DFT results

Calculations on the ordered NaCl0.8Br0.2(0 1 0) surface (C2/m) (6.0 Å film) with HSE06 yield a specific surface energy of 0.34 J/m². Calculations on the RbNa2NiO2(1 0 0) surface (I4/mmm) (4.6 Å film) with r²SCAN (remark: doubtful: the reference from which the result counts may be unsound) yield a specific surface energy of 0.34 J/m². With PET-OMAD-S (machine-learned potential), we obtain for the Cd3Zn2Se2Te3(0 1 0) surface (Imm2) (8.7 Å film) a specific surface energy of 0.28 J/m². Calculations on the CoPtPdNi(1 0 0) surface (I-4m2) (7.5 Å film) with BLYP (remark: doubtful: it includes the strain energy of another functional's geometry) yield a specific surface energy of 1.20 J/m². Calculations on the (10-11) surface of RbBS2 (R-3c) (11.2 Å film) with MS1 (remark: doubtful: it includes the strain energy of another functional's geometry) yield a specific surface energy of 0.16 J/m². Calculations on the SrMgAgAl2(0 1 0) surface (Imm2) (9.0 Å film) with HSE12s (remark: doubtful: it includes the strain energy of another functional's geometry) yield a specific surface energy of 0.86 J/m². Calculations on the CsMo3S3(10-10) surface (P63/m) (8.0 Å film) with LDA (remark: doubtful: it includes the strain energy of another functional's geometry) yield a specific surface energy of 0.21 J/m². Calculations on the YbPtGe(0 1 0) surface (Pnma) (4.4 Å film) with HISS (remark: doubtful: it includes the strain energy of another functional's geometry) yield a specific surface energy of 1.02 J/m². With r²SCAN+SOC, we obtain for the BaZnAl3(1 0 0) surface (I-4m2) (6.7 Å film) (remark: doubtful: it includes the strain energy of another functional's geometry) a specific surface energy of 0.89 J/m². With r²SCAN, we obtain for the dimagnesium silicide(10-10) surface (P-62m) (12.2 Å film) a specific surface energy of 0.92 J/m². With sX-LDA, we obtain for the YAlN2(0 1 0) surface (Pna21) (10.5 Å film) (remark: doubtful: it includes the strain energy of another functional's geometry) a specific surface energy of 1.71 J/m². With optB88-vdW, we obtain for the YRu2CP(1 0 0) surface (Cmcm) (7.5 Å film) (remark: doubtful: it includes the strain energy of another functional's geometry) a specific surface energy of 2.25 J/m². Calculations on the Au2Cu3(1 1 0) surface (Immm) (8.6 Å film) with r²SCAN yield a specific surface energy of 1.23 J/m². In experiments on Cu0.6Au0.4 (alloy), the mean surface energy is 0.93 J/m² (1123 K). With HISS, we obtain for the Fe4Pt4Ni(1 0 0) surface (I4/mmm) (16.1 Å film) (remark: doubtful: it includes the strain energy of another functional's geometry) a specific surface energy of 2.05 J/m². Calculations on the Zr2Al3(1 0 0) surface (Fdd2) (7.2 Å film) with HSE06 (remark: doubtful: it includes the strain energy of another functional's geometry) yield a specific surface energy of 1.90 J/m². With PBEsol, we obtain for the (100) surface of Ta5Mo2 (I4/mmm) (6.4 Å film) a specific surface energy of 3.35 J/m². Calculations on the (11-20) surface of Li2UN2 (P-3m1) (3.4 Å film) with PBEsol+SOC yield a specific surface energy of 1.15 J/m². Calculations on the InGa4As2Sb3(1 0 0) surface (I-4m2) (4.3 Å film) with MACE-MPA-0 (machine-learned potential) yield a specific surface energy of 0.39 J/m². Calculations on the Ba4SbI5(1 0 0) surface (C2/m) (10.1 Å film) with vdW-DF-cx (remark: doubtful: it includes the strain energy of another functional's geometry) yield a specific surface energy of 0.16 J/m². Calculations on the TiPd4(1 1 0) surface (I4/m) (4.4 Å film) with EAM (force field) yield a specific surface energy of 1.77 J/m². With MACE-MPA-0 (machine-learned potential), we obtain for the HfTa2Nb2C5(0 1 0) surface (C2/m) (9.0 Å film) a specific surface energy of 1.81 J/m². Calculations on the Rb4IrO4(0 1 0) surface (C2/m) (9.7 Å film) with HSE03 (remark: doubtful: it includes the strain energy of another functional's geometry) yield a specific surface energy of 0.57 J/m². Calculations on the HfIn2(0 0 1) surface (I41/amd) (20.1 Å film) with WC (remark: doubtful: it includes the strain energy of another functional's geometry) yield a specific surface energy of 1.33 J/m². Calculations on the dichromium boride(0 1 0) surface (Fddd) (7.3 Å film) with PET-OMat-S (machine-learned potential) yield a specific surface energy of 3.52 J/m².